{"compound": "Be2ZnSe3", "space_group": "Cmc21", "method": "r²SCAN+rVV10", "computed EP at the smallest direct gap [eV]": 8.68}
{"compound": "ordered Mg0.75Zn0.25Te", "space_group": "P-43m", "method": "r²SCAN+rVV10", "computed EP at the smallest direct gap [eV]": 8.18}
{"compound": "VScO3", "space_group": "Ibca", "method": "r²SCAN+U", "computed EP at the smallest direct gap [eV]": 0.00, "computed absorption onset offset E_onset − Eg [eV]": 0.26, "Δn(589 nm)": 0.010, "real refractive index (589 nm)": 2.20}
{"compound": "ScSbTe", "space_group": "Pnma", "system": "gap: HSE06, wavelength: 589, thickness: 500", "method": "r2SCAN meta-GGA", "computed EP at the smallest direct gap [eV]": 1.44}